Computed values

| Formula | Symmetry | Functional | Result |
|---|---|---|---|
| tetragonal TiTaNi4 | P4/mmm, #123 | DFT (r2SCAN) | EFG tensor eigenvalue Vzz for Ti 1.05 ×10²¹ V/m²; titanium electric field gradient (EFG) asymmetry parameter 0.00; magnitude of CQ(Ti) 6.29 MHz; highest Ti NQR frequency 1.35 MHz; EFG tensor eigenvalue Vzz for Ta 5.76 ×10²¹ V/m²; tantalum electric field gradient (EFG) asymmetry parameter 0.00 |
| RbKSc2Br8 | R-3 | r2SCAN+rVV10 | EFG tensor eigenvalue Vzz for Rb -2.22 ×10²¹ V/m²; rubidium electric field gradient (EFG) asymmetry parameter 0.00; magnitude of CQ(Rb) 7.18 MHz; highest Rb NQR frequency 3.59 MHz; EFG tensor eigenvalue Vzz for K 0.179 ×10²¹ V/m²; potassium electric field gradient (EFG) asymmetry parameter 0.00 |
| monoclinic NiAsTe4 | P2/m, #10 | r2SCAN+rVV10 | EFG tensor eigenvalue Vzz for Ni -1.07 ×10²¹ V/m²; nickel electric field gradient (EFG) asymmetry parameter 0.85; magnitude of CQ(Ni) 4.20 MHz; highest Ni NQR frequency 2.34 MHz; EFG tensor eigenvalue Vzz for As 4.11 ×10²¹ V/m²; arsenic electric field gradient (EFG) asymmetry parameter 0.09 |
| trigonal NaTlCeF6 | P-31c, #163 | DFT (r2SCAN) | EFG tensor eigenvalue Vzz for Ce 11.3 ×10²¹ V/m²; cerium electric field gradient (EFG) asymmetry parameter 0.00; EFG tensor eigenvalue Vzz for F 2.40 ×10²¹ V/m²; fluorine electric field gradient (EFG) asymmetry parameter 0.39 |
| tetragonal TmNi2P2 | I4/mmm, #139 | DFT (r2SCAN) | EFG tensor eigenvalue Vzz for Ni 1.16 ×10²¹ V/m²; nickel electric field gradient (EFG) asymmetry parameter 0.00; magnitude of CQ(Ni) 4.53 MHz; highest Ni NQR frequency 2.26 MHz; EFG tensor eigenvalue Vzz for P 5.94 ×10²¹ V/m²; phosphorus electric field gradient (EFG) asymmetry parameter 0.00 |
| Sc4AsTe2Se | P2/m | DFT (r2SCAN) | EFG tensor eigenvalue Vzz for As 0.33 ×10²¹ V/m²; arsenic electric field gradient (EFG) asymmetry parameter 0.26; magnitude of CQ(As) 2.51 MHz; highest As NQR frequency 1.27 MHz; EFG tensor eigenvalue Vzz for Se -1.51 ×10²¹ V/m²; selenium electric field gradient (EFG) asymmetry parameter 0.46 |
| tetragonal Pt4B | P4/nmm, #129 | DFT (r2SCAN) | EFG tensor eigenvalue Vzz for B 0.13 ×10²¹ V/m²; boron electric field gradient (EFG) asymmetry parameter 0.00; magnitude of CQ(B) 0.130 MHz; highest B NQR frequency 0.065 MHz |
| hexagonal Hf3Ti3NiSb2 | P-62m, #189 | DFT (r2SCAN) | EFG tensor eigenvalue Vzz for Sb 5.99 ×10²¹ V/m²; antimony electric field gradient (EFG) asymmetry parameter 0.18; magnitude of CQ(Sb) 78.6 MHz; highest Sb NQR frequency 23.4 MHz |